First-principles data

electron-impact ion-pair formation from gas-phase MoSCl$_3$ giving MoCl$_3$⁺ and S⁻ was studied in ωB97M-V//ωB97X-D3(BJ) (remark: not checked against measurements), where its thermochemical threshold at 0 K equals 10.74 eV.
Within PBE0-D3(BJ)//ωB97X-D3(BJ), the gas-phase dissociative ionization e⁻ + RuMe(CO)2 → RuMe(CO)⁺ + CO + 2 e⁻ (remark: not checked against measurements) is found to have a thermochemical threshold at 0 K of 9.28 eV.
electron-impact ion-pair formation from gas-phase GeF$_2$I$_2$ giving GeFI$_2$⁺ and F⁻ was studied in CCSD(T)//ωB97X-D3(BJ) (remark: not checked against measurements), where its thermochemical threshold at 0 K equals 9.71 eV.
Within ωB97M-V//ωB97X-D3(BJ), the gas-phase dissociative electron attachment e⁻ + YEtCl2 → YEtCl + Cl⁻ (remark: not checked against measurements) is found to have a thermochemical threshold at 0 K of 2.01 eV.
the gas-phase ion-pair formation e⁻ + IMe → C4H5N2⁻ (SMILES C[N+]1=[C-][N]C=C1) + CH3⁺ + e⁻ (parent molecule: 1,3-dimethylimidazol-2-ylidene) was studied in r2SCAN-D4//ωB97X-D3(BJ) (remark: not checked against measurements), where its thermochemical threshold at 0 K equals 11.45 eV.
dissociative ionization of gaseous RuI$_2$(CO)$_2$ to RuI$_2$(CO)⁺ + CO + 2e⁻ by electron impact was studied in ωB97M-V//ωB97X-D3(BJ) (remark: not checked against measurements; a ground state's spin is unsure), where its thermochemical threshold at 0 K equals 10.29 eV.
Within r2SCAN-D4//ωB97X-D3(BJ), the gas-phase ion-pair formation e⁻ + WOF4(OMe2) → WOF4⁻ + Me2O⁺ + e⁻ (remark: not checked against measurements) is found to have a thermochemical threshold at 0 K of 8.29 eV.
the gas-phase ion-pair formation e⁻ + CoMe(CO) → CoMe⁻ + CO⁺ + e⁻ was studied in PBE0-D3(BJ)//ωB97X-D3(BJ) (remark: not checked against measurements; a ground state's spin is unsure), where its thermochemical threshold at 0 K equals 14.89 eV.
Within r2SCAN-D4//ωB97X-D3(BJ), the gas-phase dissociative electron attachment e⁻ + EtOH → C2H5⁻ + OH (parent molecule: ethanol) (remark: not checked against measurements) is found to have a thermochemical threshold at 0 K of 4.11 eV.
Within B2GP-PLYP-D3(BJ)//ωB97X-D3(BJ), the gas-phase dissociative ionization e⁻ + InMe2(NH3) → InMe(NH3) + CH3⁺ + 2 e⁻ (remark: not checked against measurements) is found to have a thermochemical threshold at 0 K of 10.93 eV.
fragmentation of a free PCl molecule into P⁺ + Cl⁻ by inelastic electron scattering was studied in PBE0-D3(BJ)//ωB97X-D3(BJ) (remark: not checked against measurements), where its thermochemical threshold at 0 K equals 10.47 eV.
Within ωB97M-V//ωB97X-D3(BJ), the electron-impact fragmentation of AlCl(PH$_3$) gas into the anion AlCl⁻ and the cation PH$_3$⁺ (remark: not checked against measurements) is found to have a thermochemical threshold at 0 K of 9.92 eV.